Crystal & Symmetry & System & Method & Remark & Result \\
\hline
ZnPbO2 & P4mm & -3% uniaxial strain along [100] & GLLB-SC & doubtful & hole mass (harmonic mean over directions) 0.818 m_e \\
VK$_{3}$O$_{4}$ & I$\bar{4}$2m & - & GGA-PBE & - & hole mass (harmonic mean over directions) 5.718 m_e \\
HgZn3Se2Te2 & Pmm2 & +1% uniaxial strain along [100] & PBEsol+D3(BJ) & - & hole mass (harmonic mean over directions) 0.104 m_e \\
ScSbO$_{4}$ & Cmmm & under +5.4% shear between [001] and [010] & mBJ & doubtful: the differences between the cells may be largely numerical noise or rounding & hole mass (harmonic mean over directions) 2.269 m_e \\
ordered Sn$_{0.5}$Ge$_{0.5}$N & Ima2 & biaxially strained by +3% in the (010) plane, cell otherwise fixed & GGA-PBE & - & hole mass (harmonic mean over directions) 0.728 m_e; energy relative to the unstrained cell 18.78 meV/atom; mean in-plane stress, positive in tension 6.752 GPa \\
NaK$_{3}$Te$_{2}$O$_{8}$ & P$\bar{3}$m1 & - & r2SCAN meta-GGA & doubtful & hole mass (harmonic mean over directions) 3.046 m_e \\
HfGeO$_{4}$ & Pmmm & pressure: 5 GPa & r2SCAN meta-GGA & - & hole mass (harmonic mean over directions) 1.915 m_e \\
AlSiGeTaO$_{8}$ & I$\bar{4}$m2 & biaxially strained by +1% in the (001) plane, cell otherwise fixed & r2SCAN meta-GGA & doubtful & hole mass (harmonic mean over directions) 1.456 m_e \\
Ga$_{2}$Sc$_{2}$YN$_{5}$ & R3m & - & GGA-PBE & - & hole mass (harmonic mean over directions) 0.638 m_e \\
CaH12O6Br2 & P321 & +0.5% uniaxial strain along [0001] & LAK & doubtful & hole mass (harmonic mean over directions) 1.356 m_e \\
SnCdO$_{2}$ & P4mm & - & rev-vdW-DF2 & - & hole mass (harmonic mean over directions) 0.725 m_e \\
PbTiCa$_{2}$O$_{6}$ & P4/mmm & - & GGA-PBE & doubtful: the gap is so narrow that the bands may be inverted & hole mass (harmonic mean over directions) 0.536 m_e \\
In3GaSe2S2 & P3m1 & -1.2% biaxial strain in the (0001) plane & PBE+D3(BJ) & - & hole mass (harmonic mean over directions) 0.271 m_e; energy relative to the unstrained cell 2.584 meV/atom; mean in-plane stress, positive in tension -1.155 GPa \\
AsI$_{3}$ & R$\bar{3}$ & [1$\bar{1}$00] axis strained by +2%, remaining dimensions unchanged & rev-vdW-DF2 & doubtful & hole mass (harmonic mean over directions) 0.864 m_e \\
ScSb$_{3}$Se$_{3}$Te$_{3}$ & Cm & pressure: 1 GPa & GGA-PBE & doubtful & hole mass (harmonic mean over directions) 0.304 m_e \\
BaAg2O2 & I41/amd & - & GGA-PBEsol & doubtful: the differences between the cells may be largely numerical noise or rounding & hole mass (harmonic mean over directions) 0.563 m_e \\